Calculated properties

## Ru in P63/mmc, randomly placed Ge atoms on Ru sites, 12.0 per 100 lattice sites
GGA-PBEsol results
shortest distance from Ge to the nearest Ge: 2.71 Å
shortest distance from Ge to the nearest Ru: 2.51 Å
shortest distance from Ru to the nearest Ru: 2.53 Å

## Mo in Im-3m, random substitution of molybdenum by germanium, defect-to-lattice-site ratio 3.0:100
GGA-PBEsol results
shortest distance from Ge to the nearest Ge: 2.86 Å
shortest distance from Ge to the nearest Mo: 2.67 Å
shortest distance from Mo to the nearest Mo: 2.65 Å